First-principles data

Compound, Symmetry, Functional, Result
Rb2Hg2Bi, Immm, r2SCAN+rVV10, N_5d(E_F) of Hg in states/(eV·Hg atom) 0.010; N_6s(E_F) of Bi in states/(eV·Bi atom) 0.015; N_6p(E_F) of Bi in states/(eV·Bi atom) 0.77
Sr3NiIr2O9, "P-3m1, no. 164", r2SCAN+U, N_4d(E_F) of Sr in states/(eV·Sr atom) 0.027; N_3d(E_F) of Ni in states/(eV·Ni atom) 0.037; N_5d(E_F) of Ir in states/(eV·Ir atom) 0.69; N_2p(E_F) of O in states/(eV·O atom) 0.14
Ti6Fe5Ni, "Cmmm, no. 65", r²SCAN, N_3d(E_F) of Ti in states/(eV·Ti atom) 0.36; N_3d(E_F) of Fe in states/(eV·Fe atom) 0.44; N_3d(E_F) of Ni in states/(eV·Ni atom) 0.30
CoPt3, "C2/m, no. 12", r²SCAN, N_3d(E_F) of Co in states/(eV·Co atom) 1.03; N_5d(E_F) of Pt in states/(eV·Pt atom) 0.84
Pd4GaBi, "Pmna, no. 53", r²SCAN, N_4d(E_F) of Pd in states/(eV·Pd atom) 0.27; N_4s(E_F) of Ga in states/(eV·Ga atom) 0.11; N_4p(E_F) of Ga in states/(eV·Ga atom) 0.26; N_6s(E_F) of Bi in states/(eV·Bi atom) 0.083; N_6p(E_F) of Bi in states/(eV·Bi atom) 0.49
V12Pt3Si, "Pmmm, no. 47", r²SCAN, N_3d(E_F) of V in states/(eV·V atom) 1.29; N_5d(E_F) of Pt in states/(eV·Pt atom) 0.40; N_3p(E_F) of Si in states/(eV·Si atom) 0.13
Ba6BiSe4, Cmcm, r2SCAN+rVV10, N_5d(E_F) of Ba in states/(eV·Ba atom) 0.16; N_6s(E_F) of Bi in states/(eV·Bi atom) 0.003; N_6p(E_F) of Bi in states/(eV·Bi atom) 0.045; N_4p(E_F) of Se in states/(eV·Se atom) 0.010
Sr2Rh4Sb3, "Cmce, no. 64", r²SCAN, N_4d(E_F) of Sr in states/(eV·Sr atom) 0.30; N_4d(E_F) of Rh in states/(eV·Rh atom) 0.75; N_5s(E_F) of Sb in states/(eV·Sb atom) 0.093; N_5p(E_F) of Sb in states/(eV·Sb atom) 0.42
CaAg8Zn4, "I4/mmm, no. 139", r²SCAN, N_3d(E_F) of Ca in states/(eV·Ca atom) 0.48; N_4d(E_F) of Ag in states/(eV·Ag atom) 0.040; N_3d(E_F) of Zn in states/(eV·Zn atom) 0.006
Nb4Ru4Ir5, "I4/m, no. 87", r²SCAN, N_4d(E_F) of Nb in states/(eV·Nb atom) 0.48; N_4d(E_F) of Ru in states/(eV·Ru atom) 0.74; N_5d(E_F) of Ir in states/(eV·Ir atom) 0.32
ThCoC2, Amm2, r²SCAN, N_6d(E_F) of Th in states/(eV·Th atom) 0.51; N_5f(E_F) of Th in states/(eV·Th atom) 0.21; N_3d(E_F) of Co in states/(eV·Co atom) 0.67; N_2p(E_F) of C in states/(eV·C atom) 0.21
La3Rh2In3, "C2/m, no. 12", r²SCAN, N_5d(E_F) of La in states/(eV·La atom) 0.51; N_4f(E_F) of La in states/(eV·La atom) 0.079; N_4d(E_F) of Rh in states/(eV·Rh atom) 0.26; N_5s(E_F) of In in states/(eV·In atom) 0.029; N_5p(E_F) of In in states/(eV·In atom) 0.40